First-principles data

[r²SCAN+rVV10] P21/c ZrO2 with 12.5% of the cations replaced by Y and 6.25% by Mo, no applied stress, one SQS realization with cell contents Zr26Y4Mo2O64 (remark: not checked against measurements): energy referenced to the polar Pca21 structure = -20.7 meV per formula unit